Calculated properties

We ran HSE on N incorporated on the O sublattice (NO) (site 1 of 2) in Bi2 Cd1 O6 Pb1 (R3) (1 out of 24) and found that its net spin moment of the cell is 1 μB and its largest spin moment on one atom is 0.722 μB.

When Sb substituting for Ge in Y5Ge3 (P63/mcm) (1 in 12) is calculated with r²SCAN, the density of states within about 0.4 eV of the Fermi level is 0.551 states/eV per atom.

When Au3 In1 Mg2 Y3(010) surface (Amm2) (19.5 Å thick film) is calculated with r²SCAN, the mean distance to the nearest neighbour is 2.862 Å, the distance between the film's outermost nuclei is 18.21 Å and the shortest distance between two atoms is 2.718 Å.

We ran PBEsol+DMFT on the (11-20) surface of LiCrSe2 (P-3m1) (10.9 Å film) and found that its calculated band gap is 0.4 eV.

When NaLiInGaS4 (I-4) is calculated with HSEsol, the volume is 23 Å³/atom.

When a neutral Pt vacancy (site 1 of 5) in VPt12Au3 (P4/mmm) (32-atom cell, from the pure elements) is calculated with r2SCAN+SOC (remark: doubtful: it includes the strain energy of another functional's geometry), the defect formation energy is 1.3 eV.

When Mo1 Pt2 S1 Se4 Te1 (P1) is calculated with rev-vdW-DF2, the volume is 23 Å³/atom.

When Cu2 Rh2 Zn3(0001) surface (R-3m) (18.1 Å thick film) is calculated with MACE-MPA-0 (machine-learned potential), the surface energy is 1.3 J/m2.